First-principles data

* LiGeBO4 (space group I-4), N on O's site: r2SCAN with HSE06 band edges transition level above valence band (+3/+2) 0.30 eV, transition level below conduction band (+3/+2) 6.48 eV, transition level above valence band (+2/+1) 0.84 eV, transition level below conduction band (+2/+1) 5.95 eV, transition level above valence band (+1/0) 1.38 eV, transition level below conduction band (+1/0) 5.40 eV
* wurtzite CdS (space group P63mc), S on Cd's site: r2SCAN+rVV10 with HSE06 band edges zero phonon line (electron capture at charge +1) 1.55 eV, relaxation energy (electron capture at charge +1) 0.59 eV, mean phonon energy (electron capture at charge +1) 19 meV, classical barrier to nonradiative capture (electron capture at charge +1) 0.39 eV, emission peak if radiative (electron capture at charge +1) 0.96 eV, emission width at 300 K (electron capture at charge +1) 0.42 eV